{"compound": "Zr4C2BiSb", "space_group": "P-6m2", "method": "r²SCAN", "imaginary part of the dielectric constant due to interband transitions at 3 eV": 12, "imaginary part of the dielectric constant due to interband transitions at 5 eV": 11}
{"compound": "ZnPdZr", "space_group": "Cmcm", "method": "r²SCAN", "imaginary part of the dielectric constant due to interband transitions at 3 eV": 12, "imaginary part of the dielectric constant due to interband transitions at 5 eV": 10}